DFT results

bare, distorted (100) surface of cubic TaN, Sn atom (in ClSn; bonded to Cl, and to Ta of the surface) of reacted SnCl4 (split into Cl2Sn (on Ta) and 2 × Cl (on Ta)), adsorption density 0.65 nm⁻² by RPBE ΔSCF on r2SCAN+rVV10 geometries (remark: its lab check passed, but had no case like this; the thin slab distorts; the surface is metastable, as it has a lower form; the slab is probably too thin, so it may be 0.4 eV off; its calibration, in a metal, may not carry over; other products may be lower) -> Sn 3d5/2 core-level binding energy relative to EF (calibrated against one experimental peak) 485.56 eV
amorphous SiO2 bearing 4.1 OH groups per square nanometer, Sn atom (in C6H18N3Sn; bonded to 3 N, and to O of the surface) of the adsorbed product of the step O-H* + Sn(NMe2)4 → O-Sn(NMe2)3* + HNMe2, adsorption density 0.69 nm⁻² by HSE06 ΔSCF on r2SCAN+rVV10 geometries (remark: its lab check passed, but had no case like this; one small patch, and a learned potential made the glass; the surface is metastable, as it has a lower form; its calibration, in a metal, may not carry over; the product may have lower forms) -> Sn 3d5/2 BE (vs. E_vac of the adsorbate-free surface, one-point calibration to experiment) 492.75 eV
amorphous InGaZnO4 bearing 6.9 OH groups per square nanometer, Sn atom (in C4H13N2OSn; bonded to O and 2 N, and to 3 O of the surface) of the adsorbed product of the step O-Sn(NMe2)3* + H2O → O-Sn(NMe2)2(OH)* + HNMe2 (earlier: Sn(NMe2)4 binds at O-H and loses NMe2 as HNMe2), adsorption density 0.86 nm⁻² by HSE06 ΔSCF on r2SCAN+rVV10 geometries (remark: its lab check passed, but had no case like this; one small patch, and a learned potential made the glass; the surface is metastable, as it has a lower form; its calibration, in a metal, may not carry over; the product may have lower forms) -> Sn 3d5/2 BE (vs. E_vac of the adsorbate-free surface, one-point calibration to experiment) 490.90 eV
clean GaN(10-10) slab, Sn atom (bonded to 4 N, and to N of the surface) of intact adsorbed Sn(NMe2)4, adsorption density 1.01 nm⁻² by r2SCAN ΔSCF on r2SCAN+rVV10 geometries (remark: its lab check passed, but had no case like this; its calibration, in a metal, may not carry over) -> Sn 3d5/2 BE (vs. E_vac of the adsorbate-free surface, one-point calibration to experiment) 491.51 eV